DFT results

compound, case, functional, remark, minimum bond length from adsorbed-species iridium to surface boron [Å], minimum bond length from adsorbed-species carbon to surface boron [Å], minimum bond length from adsorbed-species oxygen to surface boron [Å], longest Ir–N bond in the adsorbed species [Å], longest C–N bond in the adsorbed species [Å], d(C–C) in the adsorbate [Å]
Ir(Me-amd)(CO)2 adsorbed on Ir(111) precovered with 23.6 B per nm², "1.61 nm² cell, Me-amd: N,N'-dimethylacetamidinate", rev-vdW-DF2, "the surface itself rearranges; the layer rearranges into a higher form than its reference, and a lower one may exist; the search may have missed a lower arrangement of the layer", 2.14, 1.54, 1.49, 2.15, 1.44, 1.49